DFT results

Task: estimate the r²SCAN+rVV10 with HSE06 band edges result for a Fm3̄m HfO₂(110)/R3̄c NdAlO₃(011̄2) heterostructure (remark: 4f levels left out).
Answer: valence offset (film less substrate) -0.762 eV and conduction offset (film less substrate) -1.01 eV

Q: What does r²SCAN+rVV10 with HSE06 band edges give for a F4̄3m AlP(110)/Pnma NaMgF₃(001) heterostructure?
A: The valence offset (film less substrate) is 5.84 eV and the conduction offset (film less substrate) is -1.50 eV.